Calculated properties

Sr9P5N (Cm, no. 8) by GGA-PBEsol (remark: doubtful) => average high-frequency dielectric constant 7.238, long-wavelength index of refraction (isotropic average) 2.690
Cs2AuI (P4/mmm, no. 123) by HSE => volume 46.2 A^3/atom